DFT results

1. fcc Ag Σ9 (221)[1$\bar{1}$0] symmetrical tilt grain boundary with S impurity, one solute atom per 0.76 nm²: r2SCAN (remark: not checked against measurements) segregation energy to the free surface, referenced to a substitutional solute in bulk Ag, most favourable site on either fracture surface (negative favours segregation) -1.34 eV